DFT results

| Formula | Space group | Theory | Result |
|---|---|---|---|
| Ti2MnFePt2Ga2 | P-4m2 | r²SCAN | E<sub>f</sub> -0.61 eV per atom |
| C<sub>2</sub>PN<sub>3</sub>Cl<sub>4</sub> | Cmcm, No. 63 | r²SCAN+rVV10 | number of electrons in occupied 2p states per C atom 1.9; VBM-referenced center of mass of the occupied C 2p partial DOS -5.55 eV; number of electrons in occupied 3p states per P atom 1.6; VBM-referenced center of mass of the occupied P 3p partial DOS -6.15 eV; number of electrons in occupied 2p states per N atom 3.9; VBM-referenced center of mass of the occupied N 2p partial DOS -3.18 eV |
| Sn<sub>4</sub>SbP<sub>2</sub> | R-3m, No. 166 | r²SCAN+rVV10 | zz component of the Sb electric-field-gradient tensor in its principal axis system 8.28 ×10²¹ V/m²; quadrupole asymmetry parameter for antimony 0.00; modulus of the antimony nuclear quadrupole coupling e²Qq/h 109 MHz; position of the highest-frequency peak in the antimony NQR spectrum 32.6 MHz; zz component of the P electric-field-gradient tensor in its principal axis system -1.05 ×10²¹ V/m²; quadrupole asymmetry parameter for phosphorus 0.00 |
| PtVS2 | R-3m | r²SCAN | density of states at the Fermi level 0.33 per eV per atom |